Simulation summary

Formula & Space group & Method & Result \\
\hline
cubic Sc-Al-Tl compound Sc₂AlTl & Fm3̄m, No. 225 & LDA & D(E) averaged from about 0.2 eV below to about 0.2 eV above E_F 0.593 states/eV per atom; average Fermi velocity 2.843 10⁵ m/s; polycrystalline shear modulus in the Voigt-Reuss-Hill approximation 21.20 GPa; VRH-averaged elastic modulus E 58.66 GPa; elastic stiffness c11 85.41 GPa; elastic stiffness c12 83.09 GPa \\
orthorhombic W-Co-Ir compound WCoIr & Imm2, No. 44 & r²SCAN & D(E) averaged from about 0.2 eV below to about 0.2 eV above E_F 0.817 states/eV per atom; average Fermi velocity 3.579 10⁵ m/s; spin polarisation near the Fermi level -51.45 %; maximum site-projected spin moment 1.467 μ_B \\